| Crystal | Symmetry | Case | Method | Remark | Result |
|---|---|---|---|---|---|
| Ti4SbN2S | P-6m2 | neutral N vacancy (V_N), pure-element reservoirs, 32-atom supercell | vdW-DF3-opt1 | doubtful: it includes the strain energy of another functional's geometry | energy of formation 4.53 eV |
| FrRb4H5 | Immm | substitutional Cl impurity at the H site (Cl_H) (site 1 of 3), 1 out of 15 | DFT-HSE06 | - | calculated largest gap near E_F 3.794 eV; calculated energy gap between occupied and unoccupied states 3.794 eV |
| Sc2Ag3Ga2 | C2/m | substitutional Hg impurity at the Ga site (Hg_Ga), 1 out of 8 | r²SCAN+SOC | doubtful: it includes the strain energy of another functional's geometry | energy of substitution 0.65 eV |
| Li2PdI6 | - | Na substituting for Li in a sheet, 1 in 8 | HISS | - | electron affinity χ 5.36 eV |
| Co2Cu2Al | I4/mmm | (101) surface plane, 8.2 Å slab | DFT-HSE06 | - | calculated band gap 0.00 eV |
| Ti2TaMn | P4/mmm | - | DFT-PBEsol | without LO-TO splitting | maximum zone-center phonon frequency (no LO-TO splitting) 301 cm-1 |
| Zn3SSeTe | Pm | substitutional As impurity at the Te site (As_Te) (site 1 of 2), 1 out of 4 | TM | doubtful: it includes the strain energy of another functional's geometry | energy of substitution 1.05 eV |
| AmP | Fm-3m | (110) surface plane, 10.0 Å slab | DFT-HSE06 | - | electron work function 3.37 eV |
| Ir2CoZn | - | (110)-oriented slab, around 8 angstroms thick, outermost cobalt swapped out for iron | DFT-HSE06 | - | electron work function 4.98 eV |
| La4Zn3Ga | R-3m | - | DFT-HSE06 | doubtful: it includes the strain energy of another functional's geometry | ΔE_f -0.42 eV atom⁻¹ |
| Sc5Co2 | C2/c | - | DFT-r2SCAN | - | minimum atomic pair distance r_min 2.432 Å |
| Cs2V5O13 | I4mm | neutral Ne interstitial defect (Ne_i), simulation box of 40 atoms | DFT-r2SCAN | - | largest host-atom relaxation distance 0.017 Å |
| Y8S7 | I4/mmm | neutral S vacancy (V_S) (site 3 of 3), S-rich case, periodic cell with 30 atoms | DFT-PBEsol | - | energy of formation 4.26 eV |
| La3CoBi | I4/mcm | substitutional Sn impurity at the Bi site (Sn_Bi), 1 out of 6 | HSEsol | - | density of states N(E) averaged over approximately E_F ± 0.4 eV 0.466 states/eV per atom |
| Hf6AgSb2 | - | (10-10)-oriented slab, thickness ≈ 13 Å, indices referred to the ordered cell, Ti substituted for the outermost Hf | DFT-PBEsol | doubtful | magnetic moment per atom 0.21 μB per atom |
| UI2O8 | P21/c | S substituting for O (site 2 of 4), 1 in 32 | DFT-HSE06 | doubtful: it includes the strain energy of another functional's geometry | energy of substitution 3.70 eV |